Calculated properties

antipolar orthorhombic (Pbca) HfO2 with La on 6.25% of the cation sites and P on 6.25% of the cation sites, stress-free, one quasi-random Hf28La2P2O64 cell; r2SCAN+rVV10; effective coordination number of La 6.7; mean bond length of La 2.399 Å; effective coordination number of Hf 6.5; mean bond length of Hf 2.125 Å; effective coordination number of P 4.0; mean bond length of P 1.553 Å